Calculated properties

According to PBEsol ΔSCF on r2SCAN+rVV10 geometries, a surface O atom (bonded to 2 Al, and to Ti of the adsorbate; 1.8 Å below the adsorbate-free surface's top heavy atom) beside intact adsorbed TiBr4 on a-Al₂O₃ functionalized with OH at 7.2 groups/nm² (adsorbed at a surface density of 0.90 × 10¹⁴ per cm²) (remark: its lab check passed, but had no case like this; one small patch, and a learned potential made the glass; the surface is metastable, as it has a lower form; partly dissociated, with a bond stretched by over 18%; a bond of the surface opens) has an O 1s BE (vs. E_vac of the adsorbate-free surface, one-point calibration to experiment) of 535.56 eV and a XPS chemical shift of O 1s from the substrate component of -0.48 eV.

According to r2SCAN ΔSCF on r2SCAN+rVV10 geometries, an O atom (in CHO2; bonded to C, and to Zn of the surface) of reacted HCOOH (split into CHO2 (on Zn) and H (on O)) on fluorinated wurtzite ZnO(10-10), with 11.9 F per nm² (coverage 0.75 per nm²) (remark: its lab check passed, but had no case like this; the surface is metastable, as it has a lower form; other products may be lower) has an O 1s BE (vs. E_vac of the adsorbate-free surface, one-point calibration to experiment) of 538.77 eV, a XPS chemical shift of O 1s from the substrate component of 1.60 eV, an initial-state term of ΔEB(O 1s) relative to the substrate line of 0.08 eV and a final-state contribution to the O 1s core-level shift relative to the substrate peak of 1.52 eV.

According to PBEsol ΔSCF on r2SCAN+rVV10 geometries, an O atom (in C2H6AlO3; bonded to 2 O) of the adsorbed product of the step O-AlMe2* + O3 → O-AlMe(CH2-OOOH)* (earlier: AlMe3 monomer binds at O-H and loses Me as CH4) on α-cristobalite SiO₂(101) with 4.9 Q³ silanols/nm² (adsorbed at a surface density of 0.61 × 10¹⁴ per cm²) (remark: its lab check passed, but had no case like this; the product may have lower forms; less sure, as electrons probably drifted into a level that the hole pulls down) has an O 1s BE (vs. E_vac of the adsorbate-free surface, one-point calibration to experiment) of 540.42 eV and a XPS chemical shift of O 1s from the substrate component of 2.48 eV.

According to r2SCAN ΔSCF on r2SCAN+rVV10 geometries, an O atom (bonded to H and C) of intact adsorbed hexafluoroacetylacetone (enol) on bare Si(100), with buckled dimers (p(2×2)) (coverage 0.85 per nm²) (remark: its lab check passed, but had no case like this) has an O 1s BE (vs. E_vac of the adsorbate-free surface, one-point calibration to experiment) of 537.91 eV.